Within r²SCAN+rVV10 with HSE06 band edges, 1L-BiOCl in contact with Ti2CCl2 (remark: this method failed a lab check: a barrier's change between two contacts, against spectra) is found to have a hole barrier of 3.516 eV. Within r²SCAN with HSE06 band edges, a crystalline Ta3MoN4 gate on amorphous HfSiO4, with 7 O/nm² at the interface (remark: a learned potential made the glass; doubtful) is found to have a hole barrier of 2.958 eV. Mo3Co on amorphous ZrO2 was studied in r²SCAN with HSE06 band edges (remark: a learned potential made the glass; doubtful), where its hole barrier equals 3.867 eV. Within r²SCAN with HSE06 band edges, an Y3Tl gate on amorphous ZrO2 (remark: a learned potential made the glass; doubtful) is found to have a hole barrier of 4.325 eV. Within r²SCAN with HSE06 band edges, a largely disordered HfV gate on amorphous HfO2, with 4.5 O/nm² at the interface (remark: a learned potential made the glass; doubtful) is found to have a hole barrier of 4.354 eV. a crystalline IrNi gate on amorphous HfO2, with 4.5 O/nm² at the interface was studied in r²SCAN with HSE06 band edges (remark: a learned potential made the glass; doubtful), where its hole barrier equals 2.565 eV. Within r²SCAN with HSE06 band edges, SbSi on amorphous HfO2 (remark: a learned potential made the glass; doubtful) is found to have a hole barrier of 3.774 eV. a crystalline Os gate on amorphous ZrO2 was studied in r²SCAN with HSE06 band edges (remark: a learned potential made the glass; doubtful), where its hole barrier equals 3.341 eV. Within r²SCAN with hybrid band edges, amorphous P0.9Al0.1O2.4 in contact with GaN (remark: a learned potential made the glass) is found to have a hole barrier of 1.032 eV. amorphous Ti0.7Nb0.3O1.84N0.2 in contact with GaN was studied in r²SCAN with hybrid band edges (remark: a learned potential made the glass), where its hole barrier equals 0.41 eV. a crystalline Cu gate on amorphous HfO2, with 2 O/nm² at the interface was studied in r²SCAN with HSE06 band edges (remark: a learned potential made the glass; doubtful), where its hole barrier equals 2.825 eV. Within r²SCAN with HSE06 band edges, a largely disordered AlHf gate on amorphous HfO2, with 2 O/nm² at the interface (remark: a learned potential made the glass; doubtful) is found to have a hole barrier of 4.354 eV. amorphous Al0.7Ta0.3O1.8 on 4H-SiC was studied in r²SCAN with hybrid band edges (remark: a learned potential made the glass), where its hole barrier equals 2.891 eV. Within r²SCAN with HSE06 band edges, a LaSb gate on amorphous SiO2 (remark: a learned potential made the glass; doubtful) is found to have a hole barrier of 6.116 eV. Within r²SCAN with HSE06 band edges, a largely disordered Zr3Cr gate on amorphous ZrO2, with 4.5 O/nm² at the interface (remark: a learned potential made the glass; doubtful) is found to have a hole barrier of 4.298 eV. Within r²SCAN with hybrid band edges, amorphous Sc0.7Al0.3O1.5 in contact with GaN (remark: a learned potential made the glass) is found to have a hole barrier of 1.247 eV.